Calculated properties

r2SCAN on an unrelaxed geometry taken from a crystal run on gaseous Fe(C8H13O3)3 (C8H13O3 has SMILES CC([O-])=CC(=O)OC(C)(C)C), from the crystal with space group P21/c, 4 formula units per primitive cell finished: energy of the S = 3/2 state relative to the S = 5/2 state = 97 kJ mol⁻¹, energy of the S = 1/2 state relative to the S = 5/2 state = 101 kJ mol⁻¹